H4FeMnO4 (P2/m), Ga substituting for Mn, 1 in 4 by r2SCAN+rVV10 (remark: not the ground state; doubtful: it includes the strain energy of another functional's geometry) → substitution energy 1.80 eV